Simulation summary

PBEsol run on ZB InP, (110) facet, thickness t = 12.5 Å finished: surface energy = 0.70 J/m² [experimental value: surface energy = 0.86 J/m² ((110) face, fracture surface energy)]
CHGNet 0.3.0 (machine-learned potential) run on CuPt-type InGaP2, (11-20) facet, thickness t = 6.0 Å finished: surface energy = 0.29 J/m²
PBE run on Ga3PAsSb (P3m1, #156), (11-20) facet, thickness t = 6.1 Å (remark: doubtful: it includes the strain energy of another functional's geometry) finished: surface energy = 0.54 J/m²
PBE run on chalcopyrite CdGeAs2, (110) facet, thickness t = 16.8 Å (remark: doubtful: it includes the strain energy of another functional's geometry) finished: surface energy = 0.46 J/m²
PBEsol run on C54-TiSi2, (100) facet, thickness t = 4.8 Å finished: surface energy = 2.22 J/m²
PET-OMat-S (machine-learned potential) run on intermetallic Pd3Ag (I4/mmm, #139), (100) facet, thickness t = 3.9 Å finished: surface energy = 1.29 J/m²
PBEsol run on titanium niobium silicide TiNbSi4 (F222, #22), (110) facet, thickness t = 8.3 Å finished: surface energy = 2.66 J/m²
SevenNet-l3i5 (machine-learned potential) run on intermetallic MoCrAl (I4mm, #107), (110) facet, thickness t = 6.6 Å finished: surface energy = 1.92 J/m²
PBEsol run on intermetallic BaAu2 (P6/mmm, #191), (11-20) facet, thickness t = 4.8 Å finished: surface energy = 0.77 J/m²
PBEsol run on cobalt nickel silicide CoNiSi4 (C2/m, #12), (100) facet, thickness t = 6.2 Å finished: surface energy = 1.49 J/m²
PBEsol run on palladium nickel silicide PdNiSi2 (P2_1/m, #11), (001) facet, thickness t = 17.5 Å finished: surface energy = 1.93 J/m²
LDA run on hexagonal close-packed Ni, (10-10) facet, thickness t = 4.3 Å (remark: doubtful: it includes the strain energy of another functional's geometry) finished: surface energy = 2.55 J/m² [experimental value: Ni (Fm-3m): mean surface energy = 2.3 J/m²]
PBEsol run on tungsten molybdenum silicide WMo2Si6 (C222, #21), (001) facet, thickness t = 6.6 Å finished: surface energy = 2.27 J/m²
PBE run on Ga2PAs (Pmc21), (110) surface, 6.9 Å film finished: surface energy = 0.53 J/m²
PBEsol run on intermetallic LaY (P-6m2, #187), (11-20) facet, thickness t = 10.9 Å finished: surface energy = 0.96 J/m²
optB88-vdW run on Cd2SeTe (P3m1, #156), (11-20) facet, thickness t = 6.8 Å (remark: doubtful: it includes the strain energy of another functional's geometry) finished: surface energy = 0.34 J/m²
PET-OMAD-S (machine-learned potential) run on Ti2HfCN2 (Imm2, #44), (010) facet, thickness t = 4.3 Å finished: surface energy = 1.65 J/m²
BLYP run on magnesium cadmium zinc oxide MgCdZnO3 (P2_1/m, #11), (100) facet, thickness t = 5.5 Å (remark: doubtful: it includes the strain energy of another functional's geometry) finished: surface energy = 1.57 J/m²
PET-OMat-S (machine-learned potential) run on barium nitride Ba2N (R-3m, #166), (11-20) facet, thickness t = 5.9 Å finished: surface energy = 0.26 J/m²
PET-OMat-S (machine-learned potential) run on Ag2Ti2SiGe (Pmn2_1, #31), (100) facet, thickness t = 5.7 Å finished: surface energy = 1.50 J/m²
MACE-MPA-0 (machine-learned potential) run on lithium copper oxide Li2CuO2 (Immm, #71), (010) facet, thickness t = 5.5 Å finished: surface energy = 0.67 J/m²
PBE run on In5N4As (Imm2, #44), (100) facet, thickness t = 5.5 Å finished: surface energy = 0.91 J/m²
MACE-MPA-0 (machine-learned potential) run on rutile VO2, (001) facet, thickness t = 7.1 Å finished: surface energy = 1.36 J/m²
PET-OMat-S (machine-learned potential) run on TaSi2C3 (P3m1, #156), (11-20) facet, thickness t = 4.7 Å finished: surface energy = 2.16 J/m²
PBEsol run on Pb2CGe (R3m, #160), (11-20) facet, thickness t = 9.9 Å finished: surface energy = 0.93 J/m²
SevenNet-l3i5 (machine-learned potential) run on calcium cobalt phosphide CaCo2P2 (I4/mmm, #139), (100) facet, thickness t = 5.7 Å finished: surface energy = 1.23 J/m²
PBEsol run on Sn3SeTe2 (P-3m1, #164), (11-20) facet, thickness t = 4.4 Å finished: surface energy = 0.26 J/m²
PBE run on GeSiN2O (P2_1, #4), (100) facet, thickness t = 14.4 Å (remark: doubtful: it includes the strain energy of another functional's geometry) finished: surface energy = 1.62 J/m²
RPBE run on B1 ScN, (110) facet, thickness t = 11.1 Å (remark: doubtful: it includes the strain energy of another functional's geometry) finished: surface energy = 2.51 J/m²
RPBE run on TiNbO4 (Cmmm), (010) surface, 6.8 Å film (remark: doubtful: it includes the strain energy of another functional's geometry) finished: surface energy = 0.36 J/m²
PET-OMAD-S (machine-learned potential) run on tantalum niobium nitride TaNbN2 (Pmc2_1, #26), (010) facet, thickness t = 17.2 Å finished: surface energy = 1.13 J/m²
r2SCAN run on Ti2VCN2 (P3m1, #156), (11-20) facet, thickness t = 5.9 Å (remark: doubtful: it includes the strain energy of another functional's geometry) finished: surface energy = 3.02 J/m²